{"formula": "zinc-blende GaAs", "sg": "F-43m", "case": "O on As's site next to a vacancy of Ga, charge 0, spin 1, about Cs symmetry, nucleus: As with 4 Ga at 2.45 to 2.49 Å, 6.77 Å from the atom with the most spin, mean of 2 alike", "xc": "PBEsol on HSE06 geometries", "remark": "the isotropic part lacks core polarization; in a test radical the isotropic part was over 25% off the all-electron value", "⁷⁵As isotropic hfcc [MHz]": 9.07, "b(⁷⁵As) (anisotropic hf term, A∥ = a + 2b) [MHz]": 3.59}